Simulation summary

monoclinic gallium oxide, (Hf_Ga + O_i) complex, ground-state structure at each charge state q by hybrid DFT (HSE06) (remark: not checked against measurements) => thermodynamic transition level ε(+1/-1) relative to the valence band maximum at a hydrostatic volumetric strain of -1.5% 2.461 eV, thermodynamic transition level ε(+1/-1) relative to the valence band maximum at a hydrostatic volumetric strain of +1.5% 2.402 eV, thermodynamic transition level ε(+1/-1) relative to the valence band maximum under +2% biaxial strain in the (001) plane 2.236 eV, Fermi level above EV at which the stable charge state changes between +1 and -1, at -1% strain under uniaxial stress along [100] 2.444 eV, Fermi level above EV at which the stable charge state changes between +1 and -1, at +1% strain under uniaxial stress along [100] 2.415 eV
m-zirconia, (Sc_Zr + Vac_O) complex, ground-state structure at each charge state q by hybrid DFT (HSE06) (remark: the supercell may bias an open shell's anisotropy; its two charges lie on unlike sites or axes; not checked against measurements) => thermodynamic transition level ε(+1/0) relative to the valence band maximum at a hydrostatic volumetric strain of -1.5% 4.021 eV, thermodynamic transition level ε(+1/0) relative to the valence band maximum at a hydrostatic volumetric strain of +1.5% 4.047 eV, thermodynamic transition level ε(+1/0) relative to the valence band maximum under -2% biaxial strain in the (001) plane 4.107 eV, thermodynamic transition level ε(+1/0) relative to the valence band maximum under +2% biaxial strain in the (001) plane 4.021 eV, Fermi level above EV at which the stable charge state changes between +1 and 0, at -1% strain under uniaxial stress along [100] 4.048 eV, Fermi level above EV at which the stable charge state changes between +1 and 0, at +1% strain under uniaxial stress along [100] 4.006 eV
aluminum nitride (AlN), vanadium substituting for Al, ground-state structure at each charge state q by hybrid DFT (HSE06) (remark: not checked against measurements) => thermodynamic transition level ε(+2/+1) relative to the valence band maximum at a hydrostatic volumetric strain of -1.5% 1.332 eV, thermodynamic transition level ε(+2/+1) relative to the valence band maximum at a hydrostatic volumetric strain of +1.5% 1.319 eV, thermodynamic transition level ε(+2/+1) relative to the valence band maximum under -2% biaxial strain in the (001) plane 1.524 eV, thermodynamic transition level ε(+2/+1) relative to the valence band maximum under +2% biaxial strain in the (001) plane 1.129 eV, Fermi level above EV at which the stable charge state changes between +2 and +1, at -1% strain under uniaxial stress along [100] 1.357 eV, Fermi level above EV at which the stable charge state changes between +2 and +1, at +1% strain under uniaxial stress along [100] 1.294 eV